DFT results

cuprite Cu2O, nitrogen substituting for oxygen paired with an oxygen vacancy, charge -1, atom: Cu with 1 O at 1.95 Å and 3 Cu at 2.44 Å, 1.4 Å from the defect by r2SCAN ΔSCF (remark: such values missed their lab check, which had only other elements) => Cu 2p core-level shift (CLS) referenced to the ideal bulk crystal -0.57 eV, initial-state term of ΔE_B(Cu 2p) (defective minus perfect crystal) -0.62 eV, final-state term of the Cu 2p CLS (referenced to the defect-free bulk) 0.05 eV